Computed values

CsY10O10 (#139) | r²SCAN+rVV10 | mean atomic volume 23.6 Å³/atom
ZrGeO3 (#15) | DFT-r2SCAN | ρ_calc 4.95 g cm⁻³ | cohesive energy (E_coh) 6.35 eV atom⁻¹
ScMnB2 (#62) | DFT-r2SCAN | ρ_calc 4.71 g cm⁻³ | energy relative to competing phases 62 meV per atom | cohesive energy (E_coh) 5.52 eV atom⁻¹ | DOS at EF 0.31 per eV per atom
CrTaO4 (#65) | r²SCAN+U | maximum local magnetic moment 2.45 μ_B | μ_0M_s 0.00 T | magnetic energy difference ΔE = E_other − EFM (lowest-energy other order) -5.7 meV per magnetic atom
AgCu2O4(100) surface (#14) | DFT-r2SCAN | surface formation energy 0.85 J/m²
Zn3Si2P2Se4 (#122) | DFT-HSE06 | calculated lowest direct bandgap 2.68 eV | calculated energy gap including spin-orbit interaction 2.59 eV
Sc2Os(001) surface (#62) | DFT-r2SCAN | surface formation energy 1.45 J/m²
ordered BSe0.5S0.5 (#160), As replacing Se (As_Se) | the study of a defect in HSE06 (with r²SCAN+rVV10's lattice and size correction) | defect acceptor ionization energy EA − EV calculated with HSE06 0.48 eV | HSE06 trap depth of the deepest defect level, relative to the nearest band edge 0.48 eV
Y2Ge5(111) surface (#59) | DFT-r2SCAN | work function φ 3.95 eV
ZnGaZrN3 (P63mc) | DFT-HSE06 | mean atomic volume 12.0 Å³/atom
Gd2UO6 (#164), ion: O, by: vacancy, directions: 1 | a search for hops corrected in HSE06 (with a learned potential, which alone relaxed some or all structures) | O vacancy migration barrier along the lowest-energy path (HSE06) 0.13 eV
wurtzite-derived Zn2PN3 | DFT-r2SCAN | ρ_calc 5.39 g cm⁻³ | energy relative to competing phases -202 meV per atom | cohesive energy (E_coh) 3.98 eV atom⁻¹
α-HfW2O8 | DFT-HSE06 | calculated lowest direct bandgap 5.54 eV | calculated energy gap including spin-orbit interaction 5.40 eV
Rb4Ag2H3I4F5(101) surface (#1) | r²SCAN+rVV10 (remark: perhaps lowered by a distortion) | surface formation energy 0.27 J/m²
DyRh2B2(001) surface (#139) | DFT-r2SCAN (remark: on the Dy side of (001), nearest to B and Dy) | energy of dissociatively adsorbed CH4 with adjacent fragments, using the r²SCAN functional -0.53 eV
Ca3InO (Pm-3m) | DFT-r2SCAN | mean atomic volume 23.0 Å³/atom